1. hydroxylated α-Al2O3(0001), with 15.3 bridging OH per nm², reaction O-Al(iBu)2* + H2O → O-Al(iBu)(OH)* + isobutane (co-reactant's ligand exchange; following O-H* + Al(iBu)3 → O-Al(iBu)2* + isobutane; the grafted Al is bonded to one O and one OH of the surface), 1.37 nm² cell: HSE06-D3(BJ)//r2SCAN+rVV10 (remark: r2SCAN+rVV10 missed its lab check on barriers) activation barrier (from the adsorbed state) 0.91 eV, transition-state energy (relative to the separated reactants) 0.23 eV, reverse barrier (from the adsorbed products) 2.30 eV
2. hydroxylated m-HfO₂(001) (7.6 bridging OH nm⁻²), reaction O-H* + (O)2SiCl2* → (O)3SiCl* + HCl (later ligand exchange; following O-H* + SiCl4 → O-SiCl3* + HCl and then O-H* + O-SiCl3* → (O)2SiCl2* + HCl; the grafted Si is bonded to three O of the surface), lateral cell size 1.06 nm²: rev-vdW-DF2//r2SCAN+rVV10 (remark: r2SCAN+rVV10 missed its lab check on barriers; the products lie above the transition state; the saddle covers only part of the step; the saddle may be that of another motion) activation barrier 1.33 eV, overall barrier (largest rise from any state to a later one, desorption included) 2.00 eV
3. bare (101̄0)-oriented wurtzite ZnO substrate, reaction Ta(NMe2)5 → Ta(NMe2)4* + NMe2* (dissociative adsorption), lateral cell area of 1.34 nm²: r2SCAN+rVV10 (remark: this method missed its lab check on barriers; a lower path may exist; crowded by its periodic images) activation barrier (from the adsorbed state) 0.61 eV, transition-state energy (relative to the separated reactants) -1.89 eV, reverse barrier 1.10 eV, overall barrier (largest rise from any state to a later one) 0.61 eV
4. otherwise bare InN(101̄0), reaction Cl* + H* → HCl(g) (recombinative desorption) at two bonded surface atoms (In-Cl and N-H), lateral cell area of 1.61 nm²: RPBE//r2SCAN+rVV10 (remark: r2SCAN+rVV10 missed its lab check on barriers; no saddle was found) activation barrier 2.67 eV
5. β-Si₃N₄ (0001) slab with 6.0 surface NH₂ and 6.0 surface NH per square nanometer, etch step (*N)2(*NH)Si(NH2) + HF(g) + H2O(g) → (*N)2(*NH)SiF + H2O(g) + NH3(g) (HF replacing NH2, with H2O as the proton's relay), A = 1.50 nm² per surface cell: ωB97M-V//r2SCAN+rVV10 with a CCSD(T) cluster correction (remark: r2SCAN+rVV10 missed its lab check on barriers; a lower path may exist) activation barrier (from the adsorbed state) 1.14 eV, transition-state energy (relative to the separated reactants) -0.14 eV, reverse barrier (from the adsorbed products) 1.66 eV
6. clean InAs(001) β2(2×4), reaction Ga(C2H5)3(g) → Ga(C2H5)2* + C2H5* (dissociative adsorption) at the two atoms of one dimer (bare As and bare As), upper dimer, 2.96 nm² supercell: r2SCAN+rVV10 (remark: this method missed its lab check on barriers) activation barrier (from the adsorbed state) 1.14 eV, transition-state energy (relative to the separated reactants) 0.12 eV, reverse barrier 1.87 eV, overall barrier (largest rise from any state to a later one) 1.14 eV
7. Ge(100)-(2×1), with one H on each dimer atom, etch step (*Ge)2(*GeH)Ge• + CH3F(g) → (*Ge)2(*GeH)GeF + CH3(g) (the dangling bond taking F from CH3F), 1.28 nm² cell: HSE06-D3(BJ)//r2SCAN+rVV10 with a CCSD(T) cluster correction (remark: this method missed its lab check on barriers; semilocal DFT tends to lower or remove radicals' barriers) activation barrier (from the adsorbed state) 1.47 eV, transition-state energy (relative to the separated reactants) 1.26 eV, reverse barrier (from the adsorbed products) 1.42 eV, overall barrier (largest rise from any state to a later one, desorption included) 1.47 eV
8. clean Si(001)-2×1 at an in-plane strain of −1.5%, reaction Ga (adatom) + Si (top layer) → Ga (top layer) + Si (adatom) (an adatom's exchange into the top layer), lateral cell area of 2.29 nm²: RPBE//r2SCAN+rVV10 (remark: not checked against measurements) activation barrier (largest rise from a minimum to a saddle) 1.63 eV, reverse barrier (largest rise from a minimum to a saddle) 0.91 eV
9. α-quartz SiO₂(101̄0) with a vicinal silanol density of 7.6 nm⁻², etch step (*O)3Si(OH) + HF(g) + H2O(g) → (*O)3SiF + H2O(g) + H2O(g) (HF replacing OH, with H2O as the proton's relay), 1.31 nm² slab model: r2SCAN+rVV10 (remark: this method missed its lab check on barriers; the saddle may be that of another motion) activation barrier (from the adsorbed state) 1.18 eV, transition-state energy (relative to the separated reactants) -0.29 eV, reverse barrier (from the adsorbed products) 1.18 eV, overall barrier (largest rise from any state to a later one, desorption included) 1.50 eV
10. 4H-SiC(112̄0) passivated with hydrogen except at the sites involved, reaction SiCl2(g) + CH3* → CH2(SiHCl2)* (insertion in a surface bond) at a surface Si atom, H adsorbed on a neighboring C atom, simulation cell of 1.07 nm²: r2SCAN+rVV10 (remark: not checked against measurements; a higher saddle may lie on the way) activation barrier (from the adsorbed state) 2.06 eV, transition-state energy (relative to the separated reactants) 1.36 eV, reverse barrier 3.28 eV, overall barrier (largest rise from any state to a later one) 2.06 eV
11. hydroxylated bixbyite In₂O₃(111) with 3.4×10¹⁴ cm⁻² bridging OH groups, reaction O-GaCl2* + H2O → O-GaCl(OH)* + HCl (co-reactant's ligand exchange; following O-H* + GaCl3 → O-GaCl2* + HCl; the grafted Ga is bonded to one O and one OH of the surface), lateral cell area of 1.78 nm²: r2SCAN+rVV10 (remark: this method missed its lab check on barriers; a lower path may exist; the barrier may be largely the molecule's release from another site) activation barrier (from the adsorbed state) 1.44 eV, transition-state energy (relative to the separated reactants) 0.30 eV, reverse barrier (from an intermediate) 0.15 eV, overall barrier (largest rise from any state to a later one, desorption included) 1.77 eV
12. CoCl₂(101̄4) with an extra CoCl₂ formula unit, ligand transfer Cl* + Hhfac → hfac* + HCl, which hands hfac to the added Co atom (originally bonded to 4 Cl), A = 1.49 nm² per surface cell: r2SCAN+rVV10 (remark: this method missed its lab check on barriers; a higher saddle may lie on the way) activation barrier (from the adsorbed state) 0.64 eV, transition-state energy (relative to the separated reactants) -0.55 eV, reverse barrier (from the adsorbed products) 0.45 eV, overall barrier (largest rise from any state to a later one, desorption included) 0.64 eV
13. bare AlN(101̄0) slab, etch step CH2F2(g) → CH2 (on 1 N) + 2 F (each on 1 Al), with the surface's Al-N formed, and Al-N parted (CH2F2 breaking its C-F bond), 0.93 nm² slab model: RPBE//r2SCAN+rVV10 (remark: not checked against measurements; crowded by its periodic images) activation barrier (from the adsorbed state) 0.64 eV, transition-state energy (relative to the separated reactants) 0.48 eV, reverse barrier 5.21 eV
14. hydroxylated hexagonal La₂O₃(0001) surface with 10.0 OH/nm², reaction OH* + N2H4 → NHNH2* + H2O (surface group's replacement), lateral cell area of 1.20 nm²: HSE06-D3(BJ)//r2SCAN+rVV10 (remark: not checked against measurements; the barrier may be largely the molecule's release from another site; the saddle may be that of another motion) activation barrier (from the adsorbed state) 1.11 eV, transition-state energy (relative to the separated reactants) 0.26 eV, reverse barrier (from the adsorbed products) 0.08 eV, overall barrier (largest rise from any state to a later one, desorption included) 1.55 eV
15. a-Si₂N₂O with coverages of 1.7 nm⁻² for NH₂, 3.4 nm⁻² for OH and 3.4 nm⁻² for NH, etch step (*N)(*O)2Si(OH) + H2O(g) → (*O)2Si(OH)2 + *NH (H2O breaking the Si-N back bond), Si site with initial Si-O bond lengths of 1.62, 1.63 and 1.63 Å and Si-N of 1.71 Å, cleavage of the 1.71 Å bond, 1.18 nm² surface cell: HSE06-D3(BJ)//r2SCAN+rVV10 (remark: r2SCAN+rVV10 missed its lab check on barriers; a higher saddle may lie on the way; its edge-sharing tetrahedra may be unusually reactive; one patch of a glass that a learned potential made; one site of one small amorphous model; the surface is metastable, as it has a lower form) activation barrier (from the adsorbed state) 1.85 eV, transition-state energy (relative to the separated reactants) 0.90 eV, reverse barrier 1.12 eV
16. clean GaAs(110) surface, reaction Si2H6(g) → SiH3* + SiH3* (dissociative adsorption; SiH3 goes to the Ga atom and SiH3 to the As atom) at two top atoms that face each other across a trough (bare Ga and bare As), lateral cell area of 1.35 nm²: rev-vdW-DF2//r2SCAN+rVV10 (remark: r2SCAN+rVV10 missed its lab check on barriers) activation barrier (from the adsorbed state) 1.58 eV, transition-state energy (relative to the separated reactants) 1.07 eV, reverse barrier 1.34 eV, overall barrier (largest rise from any state to a later one) 1.58 eV
17. Si₀.₅Ge₀.₅(100) with OH on the Si end and H on the Ge end of every dimer, alternating sides along the dimer row, reaction O-H* + Si2Cl6 → O-Si(SiCl3)Cl2* + HCl (first ligand exchange; SiCl3 = trichlorosilyl), lateral cell area of 1.22 nm²: ωB97M-V//r2SCAN+rVV10 with a CCSD(T) cluster correction (remark: r2SCAN+rVV10 missed its lab check on barriers; one random arrangement of the alloy) activation barrier (from the adsorbed state) 0.69 eV, transition-state energy (relative to the separated reactants) 0.04 eV, reverse barrier (from the adsorbed products) 1.09 eV, overall barrier (largest rise from any state to a later one, desorption included) 0.69 eV
18. GeS₂ in non-crystalline form, reaction Ge-S + HBr → Ge-Br + H-S of one molecule with one Ge-S bond, for the bond with the lowest-energy transition state found: rev-vdW-DF2 on r2SCAN+rVV10 geometries (remark: barely checked against measurements; a learned potential made the glass; probably about 0.2 eV too low, to judge by coupled cluster on molecules; the molecule may have easier ways to react) activation barrier (from the molecule's lowest state beside the bond) 0.03 eV
19. GeSe in non-crystalline form, reaction Ge-Se + HF → Ge-F + H-Se of one molecule with one Ge-Se bond, for the bond with the lowest-energy transition state found: rev-vdW-DF2 on r2SCAN+rVV10 geometries (remark: barely checked against measurements; a learned potential made the glass; probably about 0.2 eV too low, to judge by coupled cluster on molecules; the attacked bond doesn't fully break) activation barrier (from the molecule's lowest state beside the bond) 0.37 eV
20. hydroxylated m-ZrO₂(001) (7.5 bridging OH nm⁻²), reaction O-H* + O-Ta(NMe2)4* → (O)2Ta(NMe2)3* + HNMe2 (later ligand exchange; following O-H* + Ta(NMe2)5 → O-Ta(NMe2)4* + HNMe2; the grafted Ta is bonded to two O of the surface), lateral cell size 1.07 nm²: rev-vdW-DF2//r2SCAN+rVV10 (remark: r2SCAN+rVV10 missed its lab check on barriers) activation barrier 0.02 eV, reverse barrier (from the adsorbed products) 0.57 eV
21. Si(111) with each surface Si atom capped by one hydrogen atom, reaction Si-H* + Zr(NMe2)4 → Si-Zr(NMe2)3* + HNMe2 (ligand exchange on a hydrogen-ended surface), lateral cell size 1.15 nm²: RPBE//r2SCAN+rVV10 (remark: not checked against measurements; a lower path may exist) activation barrier (from the adsorbed state) 0.70 eV, transition-state energy (relative to the separated reactants) 1.23 eV, reverse barrier (from the adsorbed products) 0.06 eV, overall barrier (largest rise from any state to a later one, desorption included) 1.23 eV
22. (110)-oriented rutile TiO₂ with a bare surface, ligand transfer O* + SiF4 → O-SiF3* + F*, which hands F to a top Ti atom (originally bonded to 5 O), A = 1.15 nm² per surface cell: rev-vdW-DF2//r2SCAN+rVV10 (remark: not checked against measurements; sensitive to the slab's thickness) activation barrier (from the adsorbed state) 0.41 eV, transition-state energy (relative to the separated reactants) -0.07 eV, reverse barrier 1.25 eV, overall barrier (largest rise from any state to a later one) 0.41 eV
23. SrTiO₃ in non-crystalline form, reaction Ti-O + NH3 → Ti-NH2 + H-O of one molecule with one Ti-O bond, one scissile bond (1.77 Å, chosen for a low TS), attacked Ti center bound to 5 O, leaving-group O to 1 Ti and 3 Sr at 91°, 100° and 147° to the scissile bond: rev-vdW-DF2 on r2SCAN+rVV10 geometries (remark: barely checked against measurements; a learned potential made the glass; other bonds change too; probably about 0.2 eV too low, to judge by coupled cluster on molecules; the search is unsure in glasses with a metal; includes the molecule's move from another atom, where it may react more easily; the attacked bond doesn't fully break) activation barrier (from the molecule's lowest state beside the bond) 0.31 eV
24. fluorinated beta-Ga₂O₃(010), 11.6 F/nm², ligand transfer F* + SiCl(CH3)3 → Cl* + SiF(CH3)3, which hands Cl to a top Ga atom (originally bonded to 3 F and 2 O), A = 1.37 nm² per surface cell: ωB97M-V//r2SCAN+rVV10 (remark: r2SCAN+rVV10 missed its lab check on barriers; the surface is metastable, as it has a lower form) activation barrier (from the adsorbed state) 0.68 eV, transition-state energy (relative to the separated reactants) -0.35 eV, reverse barrier (from the adsorbed products) 1.37 eV